Simulation summary

According to DFT (PBEsol), a neutral Al vacancy defect (4-fold site) in Ti₂CoAl₂ [I4mm] (calculated in a cell of 25 atoms) has an average DOS within approximately ±0.4 eV of the Fermi level of 0.874 states/eV per atom.
According to DFT (PBEsol), θ-Al₂Cu [I4/mcm] has an average DOS within approximately ±0.4 eV of the Fermi level of 0.347 states/eV per atom.
At the mBEEF level, Mn replacing Rh in HfRhNi₄ [F4̄3m] (1 out of 4) shows an average DOS within approximately ±0.4 eV of the Fermi level of 0.793 states/eV per atom, a spin polarization near the Fermi level of -30.09 %, a net spin magnetization integrated over the cell of 10.65 Bohr magnetons and a maximum atom-resolved spin moment of 4.037 Bohr magnetons.
At the DFT (PBEsol) level, a neutral Hf vacancy defect in HfZnGa₂ [P4/mmm] (calculated in a cell of 32 atoms) shows an average DOS within approximately ±0.4 eV of the Fermi level of 0.300 states/eV per atom.
At the DFT (r2SCAN) level, a neutral Ag interstitial in Ag6TeO8 [R-3] (30-atom cell) shows an average DOS within approximately ±0.4 eV of the Fermi level of 0.322 states/eV per atom.
At the r2SCAN+D3(BJ) level, a neutral S vacancy defect (site 5 of 5) in Pt₅S₅Se₄Te [P3m1] (calculated in a cell of 45 atoms) shows an average DOS within approximately ±0.4 eV of the Fermi level of 0.250 states/eV per atom.
According to BEEF-vdW, a neutral Hf vacancy defect in HfIrIn [P6̄2m] (calculated in a cell of 27 atoms) has an average DOS within approximately ±0.4 eV of the Fermi level of 0.591 states/eV per atom.
According to TM, a neutral Ni vacancy defect in NbCoNiAl [F4̄3m] (calculated in a cell of 32 atoms) has an average DOS within approximately ±0.4 eV of the Fermi level of 0.730 states/eV per atom, a spin polarization near the Fermi level of -32.41 %, a net spin magnetization integrated over the cell of 9.68 Bohr magnetons and a maximum atom-resolved spin moment of 1.077 Bohr magnetons.